Computed values

At the HSE06 level, Rb₄K₈SbAsBi₂ [Imm2, No. 44] (1 GPa) shows a theoretical band gap Eg of 0.6 eV.

According to GGA-PBEsol, MnNa₂TeO₆ [R3, No. 146] (collinear AFM, moments changing sign from one (101̄0) plane to the next) has a theoretical band gap Eg of 1.6 eV.

According to GGA-PBEsol, RhPbRbF₆ [F4̄3m, No. 216] (6 GPa) has a theoretical band gap Eg of 1.9 eV.

According to GGA-PBEsol, NaBeAs [P63/mmc] (+2% biaxial strain in the (10-10) plane, other dimensions held) has a theoretical band gap Eg of 1.2 eV.

According to HSE06, Ti₄CuNi₂Pt [P4mm, No. 99] (using the PtNi₂CuAl₄ cell parameters) has a theoretical band gap Eg of 0.0 eV.

According to HSE06, Be₄Cd₂Se₃Te₃ [P3m1, No. 156] has a theoretical band gap Eg of 1.3 eV.

Experimentally, unstrained SrHfO3 (cubic perovskite, Pm-3m) has a band gap of 6.1 eV. According to r2SCAN0, tetragonal strontium hafnate [I4/mcm, No. 140] (uniaxial strain ∥ [110]: -0.75%) has a theoretical band gap Eg of 6.8 eV.

At the DD-RSH-CAM level, C₈O₄Se₂ [Pnnm, No. 58] shows a theoretical band gap Eg of 3.3 eV.

According to LDA, Y₂BaN₂ [I4/mmm, No. 139] has a theoretical band gap Eg of 0.0 eV.

According to PBEsol+DMFT, W₃NbS₄Se₄ [P6̄m2, No. 187] (under biaxial strain of -3% in the (0001) plane) has a theoretical band gap Eg of 0.0 eV.

According to r2SCAN-L, MnAu₂GeSe₄ [I4̄2m, No. 121] has a theoretical band gap Eg of 0.0 eV.

According to GGA-PBEsol, Zn₃Ag₇ [C2/m, No. 12] (under biaxial strain of -3% in the (001) plane) has a theoretical band gap Eg of 0.0 eV.

According to r²SCAN, YAuSTe [R-3m] (remark: doubtful: the gap is so narrow that the bands may be crossed or inverted) has a theoretical band gap Eg of 0.1 eV.

At the HLE17 level, C₅₂H₆₂Si₂ [P1̄, No. 2] (3 GPa) shows a theoretical band gap Eg of 0.6 eV.

At the HSE06 level, Ga₂AlTi₆N₃ [C2/m, No. 12] shows a theoretical band gap Eg of 0.0 eV.

At the GGA-PBEsol level, GaCu₆Sb [Pmm2, No. 25] ([001]–[100] shear strain: +6.75%) shows a theoretical band gap Eg of 0.0 eV.

Measurements on Cu2ZnGeSe4 (phase not stated) find a band gap of 1.6 eV (direct). According to HSE06, wurtzite-stannite copper zinc germanium selenide has a theoretical band gap Eg of 1.0 eV.

At the LDA level, Mg₂Ge₃ZnS₆ [P2/m, No. 10] (6 GPa) shows a theoretical band gap Eg of 0.0 eV.

According to r²SCAN, MoReTe4 [P-6m2] has a theoretical band gap Eg of 0.0 eV.

At the r²SCAN level, SrRbCl₃ [P4/mbm, No. 127] shows a theoretical band gap Eg of 5.6 eV.

According to DD-r2SCANH, 2H delafossite copper aluminum oxide (uniaxial strain ∥ [112̄0]: +0.8%) has a theoretical band gap Eg of 3.8 eV.

At the v2-sregTM level, Sn₂Pt₃NiLa₄ [Cm, No. 8] (under biaxial strain of -1% in the (010) plane) shows a theoretical band gap Eg of 0.0 eV.

According to rev-vdW-DF2, PtHf₂S₂Se₄ [Cm, No. 8] has a theoretical band gap Eg of 0.7 eV.

According to vdW-DF3-opt1, In₂CdSiO₆ [R3, No. 146] has a theoretical band gap Eg of 1.3 eV.

According to evGW0@r2SCAN, HgCd₂Se₃ [Imm2, No. 44] has a theoretical band gap Eg of 0.8 eV.

At the HSE06 level, europium hydride chloride [P4/nmm, No. 129] (uniaxial strain ∥ [110]: -1%) shows a theoretical band gap Eg of 1.9 eV.

At the HSE06 level, In₂Zn₂As₂SeS [Pm, No. 6] shows a theoretical band gap Eg of 1.0 eV.

At the HSE06 level, GaHgZnV [Pmma, No. 51] shows a theoretical band gap Eg of 0.0 eV.

At the r²SCAN level, ferberite (iron tungstate) [P2/c, No. 13] (+2.25% (001) biaxial strain, out-of-plane dimension fixed) shows a theoretical band gap Eg of 0.0 eV.

According to GGA-PBEsol, SnMg₄SiO₈ [P3m1, No. 156] ([11̄00] axis strained by +2%, remaining dimensions unchanged) has a theoretical band gap Eg of 2.9 eV.

At the HSE06@PBE level, hydrogen bromide phase III (under biaxial strain of -1.2% in the (001) plane) shows a theoretical band gap Eg of 5.8 eV.

At the vdW-DF-cx level, ZrBiLaSrO₆ [R3, No. 146] shows a theoretical band gap Eg of 3.3 eV.